Calculated properties

Calculations on a palladium dopant on an indium site in bixbyite indium sesquioxide (charge 0, spin 1/2, on the In site with 6 O at a mean 2.18 Å, about Ci symmetry) with r2SCAN on HSE06 geometries yield a net spin magnetization summed over all In sites of 0.01 electrons, a net spin magnetization summed over all O sites of 0.36 electrons and a net spin magnetization summed over all Pd sites of 0.63 electrons.